Q: What does LAK on r2SCAN geometries give for SnO2 (P42/mnm) with F on 2.08% of the O sites (1.1×10²¹ cm⁻³) (periodic array of neutral dopants, at the undoped r2SCAN lattice, no spin-orbit coupling) (remark: the same calculation in HSE06 missed its lab check)?
A: The Burstein–Moss shift of the undoped host at the same electron concentration in the rigid-band approximation is 1.445 eV, the m*_opt (undoped host, rigid bands, same electron concentration) is 0.408 m_e and the unscreened plasma energy E_p for an equal density of conduction electrons in the frozen band structure of the undoped crystal is 1.97 eV.

Q: What does TASK on r2SCAN geometries give for InP (F-43m) with Si on 1.56% of the P sites (3.1×10²⁰ cm⁻³) (periodic array of neutral dopants, at the undoped r2SCAN+rVV10 lattice, no spin-orbit coupling) (remark: the same calculation in HSE06 missed its lab check)?
A: The band-filling shift of the absorption edge for as many holes in the rigid bands of the dopant-free host is 0.213 eV, the optical hole mass with E_F shifted rigidly in the undoped host bands to give the same hole count is 0.487 m_e and the unscreened Drude plasma frequency of the pure host with equivalent rigid-band hole doping is 0.932 eV.

Task: estimate the LAK on r2SCAN geometries result for bulk GaN (P63mc) in which tin occupies 2.78% of the gallium positions (impurity density 1.2×10²¹ cm⁻³) (periodic array of neutral dopants, at the undoped r2SCAN lattice, no spin-orbit coupling) (remark: the same calculation in HSE06 missed its lab check).
Answer: Burstein–Moss shift of the undoped host at the same electron concentration in the rigid-band approximation 1.488 eV, m*_opt (undoped host, rigid bands, same electron concentration) 0.460 m_e and unscreened plasma energy E_p for an equal density of conduction electrons in the frozen band structure of the undoped crystal 1.91 eV

Task: estimate the r²SCAN result for InGaZnO4 (R3m) with Ti on 25% of the In sites (3.1×10²¹ cm⁻³) (crystal with Ga and Zn in separate layers, periodic array of neutral dopants, at the undoped r2SCAN lattice, no spin-orbit coupling) (remark: the same calculation in HSE06 missed its lab check; dopant states pin the Fermi level, so the carrier count is an estimate).
Answer: Burstein–Moss shift of the undoped host at the same electron concentration in the rigid-band approximation 0.821 eV, m*_opt (undoped host, rigid bands, same electron concentration) 0.359 m_e and unscreened plasma energy E_p for an equal density of conduction electrons in the frozen band structure of the undoped crystal 1.42 eV

Q: What does LAK on r2SCAN geometries give for Zn-doped GaN (P63mc, 1.39% of Ga sites substituted, 6.1×10²⁰ cm⁻³) (periodic array of neutral dopants, at the undoped r2SCAN lattice, no spin-orbit coupling) (remark: the same calculation in HSE06 missed its lab check)?
A: The blue shift of the absorption edge is 0.065 eV.

Task: estimate the r²SCAN result for InP (F-43m) with Te replacing 3.12% of the P atoms (6.1×10²⁰ cm⁻³) (periodic array of neutral dopants, at the undoped r2SCAN+rVV10 lattice, no spin-orbit coupling) (remark: the same calculation in HSE06 missed its lab check; the sampled k-points may miss some valleys).
Answer: optical gap widening in a charged cell of the undoped host with as many extra electrons and a uniform positive background 0.985 eV, m*_e,opt of the undoped host at matched carrier density with jellium compensation 0.270 m_e and unscreened Drude plasma energy with the dopants replaced by jellium at the same free-electron density 1.77 eV

Q: What does TASK on r2SCAN geometries give for heavily iodine-doped β-Ga2O3 (C2/m) with dopants occupying 2.78% of the oxygen sites (1.6×10²¹ atoms/cm³) (periodic array of neutral dopants, site beside 3 Ga (1 of them tetrahedral), at the undoped r2SCAN lattice, no spin-orbit coupling) (remark: the same calculation in HSE06 missed its lab check; forms that distort the whole host were lower)?
A: The Burstein–Moss shift of the undoped host at the same electron concentration in the rigid-band approximation is 1.293 eV, the m*_opt (undoped host, rigid bands, same electron concentration) is 0.492 m_e and the unscreened plasma energy E_p for an equal density of conduction electrons in the frozen band structure of the undoped crystal is 2.11 eV.

Q: What does r²SCAN give for InGaZnO4 (R3m) with Ge on 11.1% of the In sites (1.4×10²¹ cm⁻³) (crystal with Ga and Zn in separate layers, periodic array of neutral dopants, at the undoped r2SCAN lattice, no spin-orbit coupling) (remark: the same calculation in HSE06 missed its lab check)?
A: The Burstein–Moss shift of the undoped host at the same electron concentration in the rigid-band approximation is 1.350 eV, the m*_opt (undoped host, rigid bands, same electron concentration) is 0.467 m_e and the unscreened plasma energy E_p for an equal density of conduction electrons in the frozen band structure of the undoped crystal is 2.01 eV.

Q: What does TASK on r2SCAN geometries give for InGaZnO4:Al (R3m) at a doping concentration of 7.7×10²⁰ cm⁻³ (6.25% of Zn replaced) (crystal with Ga and Zn in separate layers, periodic array of neutral dopants, at the undoped r2SCAN lattice, no spin-orbit coupling) (remark: the same calculation in HSE06 missed its lab check)?
A: The Burstein–Moss shift of the undoped host at the same electron concentration in the rigid-band approximation is 0.922 eV, the m*_opt (undoped host, rigid bands, same electron concentration) is 0.402 m_e and the unscreened plasma energy E_p for an equal density of conduction electrons in the frozen band structure of the undoped crystal is 1.62 eV.

Q: What does TASK on r2SCAN geometries give for GaAs (space group F-43m) doped with Sn to 1.4×10²¹ cm⁻³ (6.25% substitution of Ga) (periodic array of neutral dopants, at the undoped r2SCAN lattice, no spin-orbit coupling) (remark: the same calculation in HSE06 missed its lab check; the sampled k-points may miss some valleys)?
A: The optical gap widening in a charged cell of the undoped host with as many extra electrons and a uniform positive background is 0.876 eV, the m*_e,opt of the undoped host at matched carrier density with jellium compensation is 0.237 m_e and the unscreened Drude plasma energy with the dopants replaced by jellium at the same free-electron density is 2.83 eV.

Q: What does LAK on r2SCAN geometries give for As-doped Ge (Fd-3m, 2.0×10²⁰ cm⁻³, 0.463 at.% substitutional As) (periodic array of neutral dopants, at the undoped r2SCAN lattice, no spin-orbit coupling, conduction band edge taken at L) (remark: the same calculation in HSE06 missed its lab check)?
A: The Burstein–Moss shift of the undoped host at the same electron concentration in the rigid-band approximation is 0.170 eV, the m*_opt (undoped host, rigid bands, same electron concentration) is 0.152 m_e and the unscreened plasma energy E_p for an equal density of conduction electrons in the frozen band structure of the undoped crystal is 1.36 eV.

Q: What does r²SCAN give for InP (F-43m) with Te replacing 3.7% of the P atoms (7.3×10²⁰ cm⁻³) (periodic array of neutral dopants, at the undoped r2SCAN+rVV10 lattice, no spin-orbit coupling) (remark: the same calculation in HSE06 missed its lab check; the sampled k-points may miss some valleys)?
A: The optical gap widening in a charged cell of the undoped host with as many extra electrons and a uniform positive background is 1.021 eV, the m*_e,opt of the undoped host at matched carrier density with jellium compensation is 0.276 m_e and the unscreened Drude plasma energy with the dopants replaced by jellium at the same free-electron density is 1.91 eV.

Q: What does LAK on r2SCAN geometries give for In2O3 (Ia-3) with Sn on 6.25% of the In sites (1.9×10²¹ cm⁻³) (periodic array of neutral dopants, site beside 6 O, at the undoped r2SCAN lattice, site symmetry -3, no spin-orbit coupling) (remark: the same calculation in HSE06 missed its lab check; another form is close in energy, and other methods may prefer it)?
A: The Burstein–Moss shift of the undoped host at the same electron concentration in the rigid-band approximation is 1.680 eV, the m*_opt (undoped host, rigid bands, same electron concentration) is 0.463 m_e and the unscreened plasma energy E_p for an equal density of conduction electrons in the frozen band structure of the undoped crystal is 2.39 eV.

Q: What does LAK on r2SCAN geometries give for bulk GaN (P63mc) in which magnesium occupies 2.78% of the gallium positions (impurity density 1.2×10²¹ cm⁻³) (periodic array of neutral dopants, at the undoped r2SCAN lattice, no spin-orbit coupling) (remark: the same calculation in HSE06 missed its lab check)?
A: The band-filling shift of the absorption edge for as many holes in the rigid bands of the dopant-free host is 0.272 eV, the optical hole mass with E_F shifted rigidly in the undoped host bands to give the same hole count is 1.46 m_e and the unscreened Drude plasma frequency of the pure host with equivalent rigid-band hole doping is 1.07 eV.

Task: estimate the r²SCAN result for GaAs (F-43m) with Si replacing 1.56% of the Ga atoms (3.4×10²⁰ cm⁻³) (periodic array of neutral dopants, at the undoped r2SCAN lattice, no spin-orbit coupling) (remark: the same calculation in HSE06 missed its lab check; the sampled k-points may miss some valleys).
Answer: optical gap widening in a charged cell of the undoped host with as many extra electrons and a uniform positive background 0.663 eV, m*_e,opt of the undoped host at matched carrier density with jellium compensation 0.176 m_e and unscreened Drude plasma energy with the dopants replaced by jellium at the same free-electron density 1.64 eV

Task: estimate the TASK on r2SCAN geometries result for SnO2 (P42/mnm) with H on 3.12% of the O sites (1.7×10²¹ cm⁻³) (periodic array of neutral dopants, at the undoped r2SCAN lattice, no spin-orbit coupling) (remark: the same calculation in HSE06 missed its lab check).
Answer: Burstein–Moss shift of the undoped host at the same electron concentration in the rigid-band approximation 1.736 eV, m*_opt (undoped host, rigid bands, same electron concentration) 0.458 m_e and unscreened plasma energy E_p for an equal density of conduction electrons in the frozen band structure of the undoped crystal 2.28 eV

Q: What does HSE06 on r2SCAN geometries give for bulk ZnO (P63mc) in which indium occupies 2.78% of the zinc positions (impurity density 1.2×10²¹ cm⁻³) (periodic array of neutral dopants, at the undoped r2SCAN lattice, no spin-orbit coupling) (remark: this method missed its lab check)?
A: The Burstein–Moss shift of the undoped host at the same electron concentration in the rigid-band approximation is 1.320 eV, the m*_opt (undoped host, rigid bands, same electron concentration) is 0.447 m_e and the unscreened plasma energy E_p for an equal density of conduction electrons in the frozen band structure of the undoped crystal is 1.90 eV.

Q: What does LAK on r2SCAN geometries give for In-doped Ge (Fd-3m, 3.4×10²⁰ cm⁻³, 0.781 at.% substitutional In) (periodic array of neutral dopants, at the undoped r2SCAN lattice, no spin-orbit coupling, conduction band edge taken at L) (remark: the same calculation in HSE06 missed its lab check)?
A: The band-filling shift of the absorption edge for as many holes in the rigid bands of the dopant-free host is 0.406 eV, the optical hole mass with E_F shifted rigidly in the undoped host bands to give the same hole count is 0.279 m_e and the unscreened Drude plasma frequency of the pure host with equivalent rigid-band hole doping is 1.30 eV.

Task: estimate the TASK on r2SCAN geometries result for InP (F-43m) with Si replacing 3.7% of the In atoms (7.3×10²⁰ cm⁻³) (periodic array of neutral dopants, at the undoped r2SCAN+rVV10 lattice, no spin-orbit coupling) (remark: the same calculation in HSE06 missed its lab check; the sampled k-points may miss some valleys).
Answer: optical gap widening in a charged cell of the undoped host with as many extra electrons and a uniform positive background 0.815 eV, m*_e,opt of the undoped host at matched carrier density with jellium compensation 0.287 m_e and unscreened Drude plasma energy with the dopants replaced by jellium at the same free-electron density 1.87 eV

Q: What does r²SCAN give for InP (F-43m) with Ge replacing 3.12% of the P atoms (6.1×10²⁰ cm⁻³) (periodic array of neutral dopants, at the undoped r2SCAN+rVV10 lattice, no spin-orbit coupling) (remark: the same calculation in HSE06 missed its lab check)?
A: The band-filling shift of the absorption edge for as many holes in the rigid bands of the dopant-free host is 0.324 eV, the optical hole mass with E_F shifted rigidly in the undoped host bands to give the same hole count is 0.512 m_e and the unscreened Drude plasma frequency of the pure host with equivalent rigid-band hole doping is 1.28 eV.

Task: estimate the HSE06 on r2SCAN geometries result for InAs (space group F-43m) doped with Te to 1.1×10²¹ cm⁻³ (6.25% substitution of As) (periodic array of neutral dopants, at the undoped r2SCAN+rVV10 lattice, no spin-orbit coupling) (remark: this method missed its lab check).
Answer: Burstein–Moss shift of the undoped host at the same electron concentration in the rigid-band approximation 1.615 eV, m*_opt (undoped host, rigid bands, same electron concentration) 0.248 m_e and unscreened plasma energy E_p for an equal density of conduction electrons in the frozen band structure of the undoped crystal 2.48 eV

Q: What does LAK on r2SCAN geometries give for InP (F-43m) with Si replacing 3.12% of the In atoms (6.1×10²⁰ cm⁻³) (periodic array of neutral dopants, at the undoped r2SCAN+rVV10 lattice, no spin-orbit coupling) (remark: the same calculation in HSE06 missed its lab check; the sampled k-points may miss some valleys)?
A: The optical gap widening in a charged cell of the undoped host with as many extra electrons and a uniform positive background is 0.883 eV, the m*_e,opt of the undoped host at matched carrier density with jellium compensation is 0.292 m_e and the unscreened Drude plasma energy with the dopants replaced by jellium at the same free-electron density is 1.70 eV.

Task: estimate the LAK on r2SCAN geometries result for Ge:Te (Fd-3m, 3.12 at.% substitutional, N_Te = 1.4×10²¹ cm⁻³) (periodic array of neutral dopants, at the undoped r2SCAN lattice, no spin-orbit coupling, conduction band edge taken at L) (remark: the same calculation in HSE06 missed its lab check).
Answer: Burstein–Moss shift of the undoped host at the same electron concentration in the rigid-band approximation 0.635 eV, m*_opt (undoped host, rigid bands, same electron concentration) 0.259 m_e and unscreened plasma energy E_p for an equal density of conduction electrons in the frozen band structure of the undoped crystal 3.81 eV

Task: estimate the r²SCAN result for InAs (F-43m) with Zn replacing 3.12% of the In atoms (5.6×10²⁰ cm⁻³) (periodic array of neutral dopants, at the undoped r2SCAN+rVV10 lattice, no spin-orbit coupling) (remark: the same calculation in HSE06 missed its lab check).
Answer: band-filling shift of the absorption edge for as many holes in the rigid bands of the dopant-free host 0.396 eV, optical hole mass with E_F shifted rigidly in the undoped host bands to give the same hole count 0.473 m_e and unscreened Drude plasma frequency of the pure host with equivalent rigid-band hole doping 1.27 eV

Task: estimate the HSE06 on r2SCAN geometries result for GaAs (F-43m) with Mg on 3.12% of the Ga sites (6.9×10²⁰ cm⁻³) (periodic array of neutral dopants, at the undoped r2SCAN lattice, no spin-orbit coupling) (remark: this method missed its lab check).
Answer: band-filling shift of the absorption edge for as many holes in the rigid bands of the dopant-free host 0.437 eV, optical hole mass with E_F shifted rigidly in the undoped host bands to give the same hole count 0.403 m_e and unscreened Drude plasma frequency of the pure host with equivalent rigid-band hole doping 1.53 eV

Q: What does r²SCAN give for GaAs (F-43m) with Se replacing 3.7% of the As atoms (8.1×10²⁰ cm⁻³) (periodic array of neutral dopants, at the undoped r2SCAN lattice, no spin-orbit coupling) (remark: the same calculation in HSE06 missed its lab check; the sampled k-points may miss some valleys)?
A: The optical gap widening in a charged cell of the undoped host with as many extra electrons and a uniform positive background is 0.814 eV, the m*_e,opt of the undoped host at matched carrier density with jellium compensation is 0.204 m_e and the unscreened Drude plasma energy with the dopants replaced by jellium at the same free-electron density is 2.35 eV.

Task: estimate the LAK on r2SCAN geometries result for W-substituted SnO2 (P42/mnm, 3.12% of the Sn sublattice, dopant concentration 8.6×10²⁰ cm⁻³) (periodic array of neutral dopants, at the undoped r2SCAN lattice, no spin-orbit coupling) (remark: the same calculation in HSE06 missed its lab check).
Answer: Burstein–Moss shift of the undoped host at the same electron concentration in the rigid-band approximation 1.238 eV, m*_opt (undoped host, rigid bands, same electron concentration) 0.381 m_e and unscreened plasma energy E_p for an equal density of conduction electrons in the frozen band structure of the undoped crystal 1.77 eV

Task: estimate the TASK on r2SCAN geometries result for Ga-doped Ge (Fd-3m, 6.8×10²⁰ cm⁻³, 1.56 at.% substitutional Ga) (periodic array of neutral dopants, at the undoped r2SCAN lattice, no spin-orbit coupling, conduction band edge taken at L) (remark: the same calculation in HSE06 missed its lab check).
Answer: band-filling shift of the absorption edge for as many holes in the rigid bands of the dopant-free host 0.671 eV, optical hole mass with E_F shifted rigidly in the undoped host bands to give the same hole count 0.267 m_e and unscreened Drude plasma frequency of the pure host with equivalent rigid-band hole doping 1.88 eV

Q: What does r²SCAN give for InP (space group F-43m) doped with Mg to 1.2×10²¹ cm⁻³ (6.25% substitution of In) (periodic array of neutral dopants, at the undoped r2SCAN+rVV10 lattice, no spin-orbit coupling) (remark: the same calculation in HSE06 missed its lab check)?
A: The blue shift of the absorption edge is 0.614 eV, the hole effective mass from the plasma frequency is 0.576 m_e and the unscreened plasma frequency is 1.71 eV.

Task: estimate the TASK on r2SCAN geometries result for F-substituted In2O3 (Ia-3, 4.17% of the O sublattice, dopant concentration 1.9×10²¹ cm⁻³) (periodic array of neutral dopants, at the undoped r2SCAN lattice, no spin-orbit coupling) (remark: the same calculation in HSE06 missed its lab check).
Answer: Burstein–Moss shift of the undoped host at the same electron concentration in the rigid-band approximation 1.623 eV, m*_opt (undoped host, rigid bands, same electron concentration) 0.461 m_e and unscreened plasma energy E_p for an equal density of conduction electrons in the frozen band structure of the undoped crystal 2.39 eV

Task: estimate the TASK on r2SCAN geometries result for GaAs (space group F-43m) doped with Te to 1.4×10²¹ cm⁻³ (6.25% substitution of As) (periodic array of neutral dopants, at the undoped r2SCAN lattice, no spin-orbit coupling) (remark: the same calculation in HSE06 missed its lab check).
Answer: Burstein–Moss shift of the undoped host at the same electron concentration in the rigid-band approximation 0.910 eV, m*_opt (undoped host, rigid bands, same electron concentration) 0.239 m_e and unscreened plasma energy E_p for an equal density of conduction electrons in the frozen band structure of the undoped crystal 2.82 eV

Task: estimate the r²SCAN result for GaAs (F-43m) with Be replacing 1.56% of the Ga atoms (3.4×10²⁰ cm⁻³) (periodic array of neutral dopants, at the undoped r2SCAN lattice, no spin-orbit coupling) (remark: the same calculation in HSE06 missed its lab check).
Answer: blue shift of the absorption edge 0.294 eV, hole effective mass from the plasma frequency 0.400 m_e and unscreened plasma frequency 1.09 eV